Calculated properties

Q: What does r²SCAN give for a neutral W vacancy (Vac_W) (next to 4 Ta, 1 V and 9 W) in TaVW4 (P4/mmm, tetragonal) (24-atom cell)?
A: The density of states within about 0.4 eV of the Fermi energy is 0.614 states/eV per atom.

Task: estimate the r²SCAN+rVV10 result for Cr6AlP (Pm-3, cubic).
Answer: density of states within about 0.4 eV of the Fermi energy 0.645 states/eV per atom

Task: estimate the LDA result for a neutral Y vacancy (VY) in YScAsSe (R3m, rhombohedral) (52-atom cell).
Answer: density of states within about 0.4 eV of the Fermi energy 0.419 states/eV per atom

Task: estimate the HSE06 result for Ru substituting for Os in PuOsB4 (Cmmm) (1 in 4) (remark: not the ground state).
Answer: density of states within about 0.4 eV of the Fermi energy 0.115 states/eV per atom, spin polarization near the Fermi level 17.64 %, total spin magnetic moment of the cell 20.05 μB and highest spin magnetic moment among all atomic sites 4.419 μB

Q: What does HSE03 give for substitutional In on the Si site (InSi) in B20 NiSi (1 in 16) (remark: doubtful: the average over energy may be far from the value at the Fermi level itself, and can even change the other way)?
A: The density of states within about 0.4 eV of the Fermi energy is 0.259 states/eV per atom.

Task: estimate the r²SCAN+rVV10+SOC result for substitutional Zn on the Ge site (ZnGe) (site 1 of 2) in Ni2Ge (P-62m, hexagonal) (1 in 9).
Answer: density of states within about 0.4 eV of the Fermi energy 0.633 states/eV per atom

Q: What does r²SCAN give for a neutral Pd vacancy (VPd) (8-fold site) in ordered Hf1.5Ti0.5Pd (P4mm, tetragonal) (24-atom cell)?
A: The density of states within about 0.4 eV of the Fermi energy is 0.729 states/eV per atom.

Q: What does HSEsol give for a neutral Pt-on-B antisite (PtB) in SrCaPt8B2 (P-31m, trigonal) (36-atom cell)?
A: The density of states within about 0.4 eV of the Fermi energy is 0.382 states/eV per atom.

Q: What does LDA give for a neutral Al vacancy (Vac_Al) (12-fold site) in V2Al3 (C2/m, monoclinic) (30-atom cell)?
A: The density of states within about 0.4 eV of the Fermi energy is 0.681 states/eV per atom.

Q: What does HSE06 give for P substituting for As in Cu5SnAs (P4/mmm) (1 in 4)?
A: The density of states within about 0.4 eV of the Fermi energy is 0.206 states/eV per atom.

Q: What does HSE06 give for Ta substituting for Mo (site 1 of 3) in W2Mo5C7 (P-6m2) (6.67% Ta)?
A: The density of states within about 0.4 eV of the Fermi energy is 0.170 states/eV per atom.

Q: What does HSE06 give for substitutional Si on the Ga site (SiGa) (5-fold site) in CaPt4Ga6 (P-6m2, hexagonal) (1 in 18)?
A: The density of states within about 0.4 eV of the Fermi energy is 0.299 states/eV per atom.